Computed values

baddeleyite-type HfO2, Pd_Hf, charge -1, spin 1/2, about C1 symmetry, nucleus: O with 1 Pd at 1.97 Å and 2 Hf at 2.05 to 2.07 Å, 1.97 Å from the atom with the most spin by HSE06 hybrid DFT => ¹⁷O A_iso -9.51 MHz, ¹⁷O dipolar hyperfine coupling T (A∥ = a_iso + 2T) -3.32 MHz, ¹⁷O CQ -6.64 MHz, asymmetry parameter of the electric-field-gradient (EFG) tensor 0.42, spin-up minus spin-down electron count in the atom's Voronoi cell 0.015 electrons, s contribution to the site's PAW-sphere spin magnetisation 0.001 electrons